- TaSi2C3 in Cmc21, (010) slab, 8.5 Å thick film: GGA-PBEsol DOS within ~0.2 eV of EF 0.430 states/eV per atom
- AlCuCo in P21/m, (100) slab, 7.7 Å thick film: LDA DOS within ~0.2 eV of EF 1.012 states/eV per atom, spin polarization P close to the Fermi level -56.59 %, max. atomic spin moment ms 1.224 Bohr magnetons
- MgB in R-3m, (11-20) slab, 4.7 Å thick film: HISS (remark: doubtful) DOS within ~0.2 eV of EF 0.357 states/eV per atom
- TiTaC2 in P-3m1, (10-10) surface, 6.3 Å film: HSE06 DOS within ~0.2 eV of EF 0.161 states/eV per atom
- ZnNi2ScY in Imm2, (100) slab, 10.3 Å thick film: LDA DOS within ~0.2 eV of EF 0.713 states/eV per atom
- Al2NiRh in Fm-3m, (110) slab, 8.3 Å thick film: GGA-PBEsol DOS within ~0.2 eV of EF 0.431 states/eV per atom
- VTiZr2N4 in R3m, (11-20) slab, 7.7 Å thick film: HSE06 DOS within ~0.2 eV of EF 0.329 states/eV per atom
- Ir5V in Cmmm, (100) slab, 7.6 Å thick film: HSE06 DOS within ~0.2 eV of EF 0.744 states/eV per atom
- Au5Sc in P-62m: HSE06 DOS within ~0.2 eV of EF 0.414 states/eV per atom
- Fe5Sn in P-3m1, (10-10) surface, 10.6 Å film: LDA DOS within ~0.2 eV of EF 0.938 states/eV per atom, spin polarization P close to the Fermi level -36.42 %, max. atomic spin moment ms 2.488 Bohr magnetons
- AlZnAg2Y4 in R-3m, (10-10) slab, 7.3 Å thick film: r²SCAN DOS within ~0.2 eV of EF 0.908 states/eV per atom
- BaZnAl2 in R-3m: r²SCAN+D3(BJ)-ATM DOS within ~0.2 eV of EF 0.556 states/eV per atom, avg. Fermi velocity vF 4.964 10⁵ m/s
- AgAu3Sc2, (110) film, t ≈ 12 Å, outermost Ag atoms replaced with Cu: r²SCAN DOS within ~0.2 eV of EF 0.529 states/eV per atom
- Co3Ni2Ag in P-6m2, (11-20) surface, 6.4 Å film: GGA-PBEsol DOS within ~0.2 eV of EF 1.160 states/eV per atom, spin polarization P close to the Fermi level -77.05 %, max. atomic spin moment ms 1.932 Bohr magnetons
- GaAgMgCa in F-43m, (110) slab, 12.2 Å thick film: LDA DOS within ~0.2 eV of EF 0.509 states/eV per atom
- AuPtCa4 in C2/c, (001) slab, 10.9 Å thick film: HSE06 DOS within ~0.2 eV of EF 0.536 states/eV per atom
- Ti6CoCu in I4/mmm, (100) surface, 6.3 Å film: GGA-PBEsol DOS within ~0.2 eV of EF 1.411 states/eV per atom
- Y3AuZn2 in P-3m1, (10-10) surface, 13.0 Å film: GGA-PBEsol DOS within ~0.2 eV of EF 0.935 states/eV per atom
- CuAuTiHf in P4mm, (110) slab, 11.6 Å thick film: HISS DOS within ~0.2 eV of EF 0.479 states/eV per atom
- MgYAlGe2 in P3m1, (11-20) surface, 6.4 Å film: GGA-PBEsol DOS within ~0.2 eV of EF 0.391 states/eV per atom
- Si3CSn2 in Cm, (010) slab, 5.8 Å thick film: MS1 DOS within ~0.2 eV of EF 0.349 states/eV per atom
- ZrMg in P4/nmm, (001) slab, 9.5 Å thick film: HSE06 DOS within ~0.2 eV of EF 0.954 states/eV per atom
- GaZnAg in I4mm, (110) slab, 12.2 Å thick film: r²SCAN+rVV10 DOS within ~0.2 eV of EF 0.277 states/eV per atom
- AuPd2Ba in R-3m, (10-10) slab, 5.3 Å thick film: GGA-PBEsol DOS within ~0.2 eV of EF 0.419 states/eV per atom